[r²SCAN] layered LiO2Rh, evaluated at temperature T = 300 K: median heat-carrier speed in the most thermally conductive direction = 3.1 km s⁻¹, median τph (heat carriers, highest-κ direction) = 1.6 ps
[r2SCAN+U] LiMnO5P [P-1]: V/N = 9.9 Å³/atom
[r2SCAN+U+rVV10] CoCuF6 [C2/m]: distance between the nearest cobalt and fluorine atoms = 1.84 Å, distance between the nearest copper and fluorine atoms = 1.89 Å
[r²SCAN] Nb2O4Sr [Pbcm]: highest LO frequency of the IR-active modes = 702 1/cm
[r2SCAN+rVV10] inverse perovskite Ba3OSi: root-mean-square displacement of Ba along one axis at 298 K = 0.126 Å, root-mean-square displacement of Si along one axis at 298 K = 0.127 Å, root-mean-square displacement of O along one axis at 298 K = 0.113 Å
[r²SCAN] PbFCl-type FNdSe, evaluated at temperature T = 300 K: phonon thermal conductivity along the a axis = 4.8 W/m-K, κ_lat (b axis) = 4.8 W/m-K, κ_lat (c axis) = 3.9 W/m-K
[r²SCAN] lanthanum tungsten nitride (LaWN3) [R3c]: maximum TSM electromechanical coupling k² = 58.2 %, largest effective e31 of a substrate-clamped film = 13 C/m², maximum energy harvesting figure of merit = 96.3 GPa
[r²SCAN] ReB2-type osmium diboride: highest phonon energy ħω_max = 93 meV
[r2SCAN+U and HSE06] MgCrBO4 [Pnma]: optical dielectric constant = 3.45, ionic dielectric constant ε_ion = 4.36, optical refractive index = 1.86, birefringence δ = 0.143, reflectivity below the band gap = 0.090, electronic polarizability volume = 6.83 Å³ per formula unit
[r²SCAN] LaRhGe3 [I4mm]: (1/ρ)(dρ/dT) at 300 K = 0.36 % per K, electrical resistivity at 77 K = 4.2 μΩ·cm, 8 nm wire resistivity at 300 K along the best of three axes = 41 μΩ·cm, current-weighted MFP at 300 K = 8.5 nm, τ_Drude (300 K) = 12 fs, electronic thermal conductivity κe at 300 K estimated using the Wiedemann-Franz law = 29 W/m-K
[r2SCAN+rVV10 and r2SCAN] C2H2N8O3Pb [C2/c]: strongest IR peak position = 3529 1/cm, intensity of the strongest infrared line = 1296 km/mol, summed IR intensity ΣI_IR = 5527 km/mol, highest LO frequency of the IR-active modes = 3542 1/cm
[r²SCAN] monoclinic argentic oxide, evaluated at temperature T = 300 K: phonon thermal conductivity = 6.8 W/m-K, isotope-pure lattice thermal conductivity (LTC) = 6.8 W/m-K, κ_lat (grain size 100 nm) = 5.3 W/m-K, lattice contribution to the thermal diffusivity = 2.6 mm²/s, constant-volume volumetric heat capacity ρc_v = 2.56 MJ/(m³ K), anharmonic phonon line width in % of frequency (heat-capacity-weighted average) = 1.4
[r2SCAN+rVV10] La4N2SeTe2 [C2/m], evaluated at temperature T = 300 K: phonon thermal conductivity = 2.9 W/m-K, isotope-pure lattice thermal conductivity (LTC) = 2.9 W/m-K, κ_lat (grain size 100 nm) = 2.2 W/m-K, lattice contribution to the thermal diffusivity = 2.0 mm²/s, constant-volume volumetric heat capacity ρc_v = 1.40 MJ/(m³ K), anharmonic phonon line width in % of frequency (heat-capacity-weighted average) = 1.4
[r2SCAN+U] AsMgNi2O6 [P1], evaluated at temperature T = 300 K: phonon thermal conductivity = 15 W/m-K, isotope-pure lattice thermal conductivity (LTC) = 16 W/m-K, κ_lat (grain size 100 nm) = 8.8 W/m-K, lattice contribution to the thermal diffusivity = 4.9 mm²/s, constant-volume volumetric heat capacity ρc_v = 3.12 MJ/(m³ K), anharmonic phonon line width in % of frequency (heat-capacity-weighted average) = 1.2
[r2SCAN + spin-orbit coupling] niobium(IV) chloride (NbCl4) [C2/m], holes (remark: The undoped crystal's own electrons and holes change the coefficient by 10 μV/K or more up to 10¹⁹ per cm³ at 900 K, and the second set's often at heavier doping and lower temperature too. Those values, of which some even have their sign reversed, hang on the gap, and on giving electrons and holes the same relaxation time. r2SCAN usually makes a gap too narrow. HSE06 gives these bands a gap of 2.02 eV; The holes are so heavy that they may hop rather than move in bands, which the calculation assumes): thermopower at 300 K for a doping level of 1e+18 cm⁻³ = 784 μV K⁻¹, thermopower at 300 K for a doping level of 1e+19 cm⁻³ = 585 μV K⁻¹, thermopower at 300 K for a doping level of 1e+20 cm⁻³ = 386 μV K⁻¹, thermopower at 300 K for a doping level of 1e+21 cm⁻³ = 178 μV K⁻¹
[r2SCAN + spin-orbit coupling] HO5PSi [C2/c], electrons: thermopower at 900 K for a doping level of 1e+18 cm⁻³ = -542 μV K⁻¹, thermopower at 900 K for a doping level of 1e+19 cm⁻³ = -346 μV K⁻¹, thermopower at 900 K for a doping level of 1e+20 cm⁻³ = -162 μV K⁻¹